Computed values

[r²SCAN+rVV10] otherwise Cl-covered Si(001)-2×1, reaction Cl* + H* → HCl(g) (recombinative desorption) at the two atoms of one dimer (Si-Cl and Si-H), 2.36 nm² cell (remark: this method missed its lab check on barriers; the saddle may be that of another motion): activation barrier = 2.61 eV, reverse barrier (from the adsorbed products) = 0.13 eV, overall barrier (largest rise from any state to a later one, desorption included) = 3.04 eV
[rev-vdW-DF2//r²SCAN+rVV10] OH-terminated SiO₂(101) (α-cristobalite, single silanols, 4.9 OH nm⁻²), etch step (*O)TiF3 + HF(g) → *OH + TiF4(g) (HF breaking the last Ti-O back bond; once the site has reacted with 2 HF; Ti in place of the reacting Si atom; the site also has a dative bond to *OH), 1.63 nm² surface cell (remark: r2SCAN+rVV10 missed its lab check on barriers; a higher saddle may lie on the way): activation barrier (from the adsorbed state) = 0.89 eV, transition-state energy (relative to the separated reactants) = 0.38 eV, reverse barrier (from the adsorbed products) = 0.54 eV
[HSE06-D3(BJ)//r²SCAN+rVV10] β-Si3N4(0001) with 6.0 OH and 6.0 NH per nm², etch step (*N)2(*NH)Si(OH) + HF(g) → (*N)2(*NH)SiF + H2O(g) (HF replacing OH, with a neighbouring group of the surface as the proton's relay), 1.50 nm² cell (remark: r2SCAN+rVV10 missed its lab check on barriers; a higher saddle may lie on the way; the saddle covers only a later part of the step; the surface is metastable, as it has a lower form): activation barrier (from the adsorbed state) = 1.90 eV, transition-state energy (relative to the separated reactants) = 1.38 eV
[r²SCAN+rVV10] bare TiN(100), reaction Ru(dmbd)(CO)3 → Ru(dmbd)(CO)2* + CO* (Ru(dmbd)(CO)3 = tricarbonyl(2,3-dimethylbutadiene)ruthenium) at a full inhibitor layer of acetic acid (bound by AcOH → C2H3O2* + ½ H2; 5.6 per nm²), 1.78 nm² cell (remark: not checked against measurements; from a constrained structure, not a true saddle; its electronic state is in doubt): activation barrier (from the adsorbed state) = 3.32 eV